Calculated properties

When intermetallic ThGa₁₂ in Fm3̄m is calculated with GGA-PBEsol (remark: without LO-TO splitting), the ω_max(Γ) is 322 1/cm.

When the scandium lutetium indium oxide ScLuIn₂O₆ in P3̄m1 is calculated with GGA-PBE, the atomic volume is 14 Å^3/atom.

When the scandium gallium aluminum sulfide ScGaAl₂S₆ in R3 is calculated with r2SCAN meta-GGA, the formation enthalpy is -1.3 eV atom⁻¹.

We ran GFN1-xTB (tight binding) on the tungsten molybdenum selenide WMoSe₄ in P6̄m2 ((0001) biaxial strain, ε = +1.6%) and found that its atomic volume is 20 Å^3/atom.